We ran HLE17 on Ta2PbO6 in P4/mmm, no. 123 and found that its directional harmonic mean hole mass ⟨1/mh*⟩⁻¹ is 1.244 m₀.

We ran vdW-DF-cx on Hf2CaBaO6 in Pmm2, no. 25 (remark: doubtful) and found that its directional harmonic mean hole mass ⟨1/mh*⟩⁻¹ is 1.605 m₀.

We ran rVV10 on C7H8P2O2 in P-1 and found that its directional harmonic mean hole mass ⟨1/mh*⟩⁻¹ is 0.769 m₀.

When Ne in Im-3m, no. 229 (+3% biaxial strain in (001), no Poisson relaxation) is calculated with LDA (remark: doubtful), the directional harmonic mean hole mass ⟨1/mh*⟩⁻¹ is 4.066 m₀.

When K2MgGeS4 in I-42m is calculated with HSE (remark: doubtful), the directional harmonic mean hole mass ⟨1/mh*⟩⁻¹ is 1.011 m₀.

When MgZrTe2 in P63/mmc (at 1 GPa) is calculated with LDA (remark: doubtful: the gap is so narrow that the bands may be inverted), the directional harmonic mean hole mass ⟨1/mh*⟩⁻¹ is 0.912 m₀.

We ran MGGAC on wolframite NbInO4 and found that its directional harmonic mean hole mass ⟨1/mh*⟩⁻¹ is 2.000 m₀.

When Na2SiSe3 in Cmc21, no. 36 is calculated with r²SCAN, the directional harmonic mean hole mass ⟨1/mh*⟩⁻¹ is 1.051 m₀.

We ran rVV10 on C8H6N2O2Se4 in P-1, no. 2 (at 1.5 GPa) (remark: doubtful: the gap is so narrow that the bands may be inverted) and found that its directional harmonic mean hole mass ⟨1/mh*⟩⁻¹ is 0.258 m₀.

We ran r²SCAN+rVV10 on SiGe3N4O2 in P1, no. 1 (+4.5% (001) biaxial strain) and found that its directional harmonic mean hole mass ⟨1/mh*⟩⁻¹ is 4.196 m₀.

We ran vdW-DF2 on ZnMg4Se5 in R3m, no. 160 and found that its directional harmonic mean hole mass ⟨1/mh*⟩⁻¹ is 0.463 m₀.

We ran MGGAC on Si2H6O2S in Cmcm, no. 63 and found that its directional harmonic mean hole mass ⟨1/mh*⟩⁻¹ is 2.137 m₀.

We ran GGA-PBEsol on Pd2Rb3CsH8 in P-4, no. 81 (at 2 GPa) (remark: doubtful) and found that its directional harmonic mean hole mass ⟨1/mh*⟩⁻¹ is 7.708 m₀.

When SnPb2SrTe4 in P4/mmm, no. 123 is calculated with r²SCAN, the directional harmonic mean hole mass ⟨1/mh*⟩⁻¹ is 0.174 m₀.

When C6H12O6Re2S2 in P-1 (at 2 GPa) is calculated with LDA, the directional harmonic mean hole mass ⟨1/mh*⟩⁻¹ is 2.603 m₀.

When Sc2TiO5 in Cmcm (+2.4% biaxial strain in the (001) plane) is calculated with r²SCAN (remark: doubtful), the directional harmonic mean hole mass ⟨1/mh*⟩⁻¹ is 1.499 m₀.

We ran GGA-PBEsol on tetragonal SrZrO3 in I4/mcm (at 3 GPa) (remark: doubtful) and found that its directional harmonic mean hole mass ⟨1/mh*⟩⁻¹ is 0.797 m₀.

We ran r²SCAN+D3(BJ) on MnI2 in C2/m (on the lattice of MnAt2) and found that its directional harmonic mean hole mass ⟨1/mh*⟩⁻¹ is 0.796 m₀ and its largest on-site spin moment is 4.652 μB. Measurements on unstrained MnI2 (hexagonal, P-3m1) find an ordered moment of 4.6 μB (for Mn, neutron diffraction).

When CdCN2 in R-3m, no. 166 (-2.4% biaxial strain in (0001), no Poisson relaxation) is calculated with GGA-PBEsol (remark: doubtful), the directional harmonic mean hole mass ⟨1/mh*⟩⁻¹ is 0.774 m₀.

We ran rev-vdW-DF2 on Ge2O3H2 in R-3, no. 148 and found that its directional harmonic mean hole mass ⟨1/mh*⟩⁻¹ is 2.685 m₀ and its median of the energy distribution of optical transitions is 9.423 eV.

We ran GGA-PBEsol on Mg5SSeTe3 in R3m, no. 160 (uniaxially strained by -2.4% along [1-100]) and found that its directional harmonic mean hole mass ⟨1/mh*⟩⁻¹ is 0.475 m₀, its E_strain is 2.013 meV atom⁻¹ and its uniaxial tensile stress (negative in compression) is -0.877 GPa.

We ran GGA-PBEsol on Al3InSbAs3 in P3m1, no. 156 (-1% (0001) biaxial strain) and found that its directional harmonic mean hole mass ⟨1/mh*⟩⁻¹ is 0.200 m₀, its E_strain is 2.216 meV atom⁻¹ and its avg. in-plane stress (+ = tension) is -1.385 GPa.

When Al2Ba2O5 in P4/mmm, no. 123 is calculated with HSE (remark: doubtful), the directional harmonic mean hole mass ⟨1/mh*⟩⁻¹ is 1.002 m₀.

We ran GGA-PBEsol on orthorhombic Ta3N5 (ε = +3% along [100], all other strain components zero) (remark: doubtful) and found that its directional harmonic mean hole mass ⟨1/mh*⟩⁻¹ is 0.560 m₀.

We ran v2-sregTM on AlInB2As4 in I-42m, no. 121 and found that its directional harmonic mean hole mass ⟨1/mh*⟩⁻¹ is 0.187 m₀.

We ran MS0 on CsRbPdC2 in P3m1 (remark: doubtful) and found that its directional harmonic mean hole mass ⟨1/mh*⟩⁻¹ is 0.603 m₀.

When K5HCl4 in R-3m is calculated with GGA-PBEsol, the directional harmonic mean hole mass ⟨1/mh*⟩⁻¹ is 5.145 m₀.

We ran r²SCAN on Al6In2As7P in P3m1, no. 156 and found that its directional harmonic mean hole mass ⟨1/mh*⟩⁻¹ is 0.289 m₀.

We ran GGA-PBEsol on ZnCdCs4Ge2 in C2/m, no. 12 (+3% (001) biaxial strain) (remark: doubtful: the gap is so narrow that the bands may be inverted) and found that its directional harmonic mean hole mass ⟨1/mh*⟩⁻¹ is 0.503 m₀.

When CdPb3S2Se2 in R3m, no. 160 (-1.5% (11-20) biaxial strain) is calculated with TASK, the directional harmonic mean hole mass ⟨1/mh*⟩⁻¹ is 0.325 m₀.

When Ga2In5P6As in R3m, no. 160 is calculated with r²SCAN, the directional harmonic mean hole mass ⟨1/mh*⟩⁻¹ is 0.219 m₀.

We ran TASK on Ge6HfSe8 in R-3, no. 148 and found that its directional harmonic mean hole mass ⟨1/mh*⟩⁻¹ is 1.979 m₀.